amorphous Al2O3 with 7.2 OH per nm², reaction O-H* + MoO2Cl2 → O-MoO2Cl* + HCl at a full inhibitor layer of (diethylamino)trimethylsilane (bound by SiMe3(NEt2) + H* → SiC3H9* + C4H11N; 2.7 per nm²), 1.11 nm² cell / HSE06-D3(BJ)//r2SCAN+rVV10 (remark: not checked against measurements; one patch of a glass that a learned potential made; the slab has a lower form) / transition-state energy (relative to the separated reactants) 0.00 eV / activation barrier (from the adsorbed state) 0.67 eV / reaction energy (from the separated reactants to the adsorbed products) -0.58 eV / reaction energy (from the separated reactants to the separated products) -0.34 eV
clean Ru(0001), reaction MoO2Cl2 → MoO2Cl* + Cl* at a full inhibitor layer of ethanol (bound by EtOH → C2H5O* + ½ H2; 5.7 per nm²), less one molecule per cell,, lateral cell area: 1.57 nm² / r2SCAN+rVV10 (remark: not checked against measurements; the inhibitors move aside, over an unknown barrier; the top may be a constrained point on the way into the layer) / transition-state energy (relative to the separated reactants) -0.48 eV
bare Cu(111), reaction Hf(OiPr)4 → C12H27HfO4* + H* (by C-H scission; Hf(OiPr)4 = tetraisopropoxohafnium) at a full inhibitor layer of acetylacetone (enol) (bound by Hacac → C5H7O2* + ½ H2; 2.7 per nm²), 1.48 nm² cell / rev-vdW-DF2//r2SCAN+rVV10 (remark: not checked against measurements; an unconfirmed saddle; the inhibitors move aside, over an unknown barrier) / transition-state energy (relative to the separated reactants) 0.27 eV / activation barrier (from the adsorbed state) 1.01 eV / shift of the transition-state energy by the inhibitor (inhibited less uninhibited surface, each at its best site) 0.67 eV
clean TiN (100) facet, reaction [C2H3O2]* + Ru(PhEt)(Et-chd) → [C2H3O2]Ru(PhEt)* + Et-chd (Ru(PhEt)(Et-chd) = (1-ethyl-1,4-cyclohexadiene)(ethylbenzene)ruthenium) at a full inhibitor layer of acetic acid (bound by AcOH → C2H3O2* + ½ H2; 5.6 per nm²), lateral cell area: 1.78 nm² / r2SCAN+rVV10 (remark: not checked against measurements; from a constrained structure, not a true saddle) / transition-state energy (relative to the separated reactants) 4.60 eV
a-SiO₂ with an OH site density of 4.1 sites/nm², reaction RuCpEt(CO)2 → Ru(C5H5)Et(CO)* + CO (RuCpEt(CO)2 = dicarbonyl(cyclopentadienyl)(ethyl)ruthenium) at a full inhibitor layer of (dimethylamino)trimethylsilane (bound by SiMe3(NMe2) + H* → SiC3H9* + C2H7N; 2.8 per nm²), less one molecule per cell,, lateral cell area: 1.45 nm² / ωB97M-V//r2SCAN+rVV10 (remark: not checked against measurements; one patch of a glass that a learned potential made; the slab has a lower form) / transition-state energy (relative to the separated reactants) 1.41 eV / activation barrier (from the adsorbed state) 2.18 eV / shift of the transition-state energy by the inhibitor (inhibited less uninhibited surface, each at its best site) 0.30 eV / reaction energy (from the separated reactants to the adsorbed products) 0.88 eV / reaction energy (from the separated reactants to the separated products) 1.14 eV
amorphous Si₃N₄ with surface densities of 4.3 NH₂ and 4.3 NH per nm², reaction N-H* + Ru(EtCp)2 → N-Ru(EtCp)* + EtCpH (Ru(EtCp)2 = bis(ethylcyclopentadienyl)ruthenium) at a full inhibitor layer of trichloro(propyl)silane (bound by Si(nPr)Cl3 + H* → SiC3H7Cl2* + HCl; 2.6 per nm²), lateral cell area: 1.16 nm² / r2SCAN+rVV10 (remark: not checked against measurements; a higher saddle may lie on the way; its edge-sharing tetrahedra may be unusually reactive; one patch of a glass that a learned potential made; the slab has a lower form) / transition-state energy (relative to the separated reactants) 3.38 eV / activation barrier (from the adsorbed state) 4.22 eV / shift of the transition-state energy by the inhibitor (inhibited less uninhibited surface, each at its best site) 1.76 eV
a-HfO₂ with an OH site density of 6.7 sites/nm², reaction MoO2Cl2 → MoO2Cl* + Cl* at a full inhibitor layer of butylphosphonic acid (bound by BuPO3H2 + OH* → PC4H10O3* + H2O; 3.3 per nm²), less one molecule per cell,, lateral cell area: 1.19 nm² / rev-vdW-DF2//r2SCAN+rVV10 (remark: not checked against measurements; one patch of a glass that a learned potential made) / transition-state energy (relative to the separated reactants) -0.49 eV / activation barrier (from the adsorbed state) 0.34 eV / shift of the transition-state energy by the inhibitor (inhibited less uninhibited surface, each at its best site) 0.86 eV / reaction energy (from the separated reactants to the adsorbed products) -0.85 eV
clean W(110), reaction Mo(CO)6 → Mo(CO)5* + CO* at a full inhibitor layer of trichloro(propyl)silane (bound by Si(nPr)Cl3 → SiC3H7* + 3 Cl*; 1.3 per nm²), less one molecule per cell,, lateral cell area: 1.48 nm² / rev-vdW-DF2//r2SCAN+rVV10 (remark: not checked against measurements; from a constrained structure, not a true saddle) / transition-state energy (relative to the separated reactants) -5.29 eV / shift of the transition-state energy by the inhibitor (inhibited less uninhibited surface, each at its best site) -0.45 eV
clean Mo(110), reaction Ru(tmm)(CO)3 → Ru(tmm)(CO)2* + CO* (Ru(tmm)(CO)3 = tricarbonyl(trimethylenemethane)ruthenium) at a full inhibitor layer of aniline (bound by aniline → C6H6N* + ½ H2; 2.6 per nm²), less one molecule per cell,, lateral cell area: 1.54 nm² / r2SCAN+rVV10 (remark: not checked against measurements; from a constrained structure, not a true saddle) / transition-state energy (relative to the separated reactants) -3.72 eV / activation barrier (from the adsorbed state) 1.59 eV / shift of the transition-state energy by the inhibitor (inhibited less uninhibited surface, each at its best site) 1.63 eV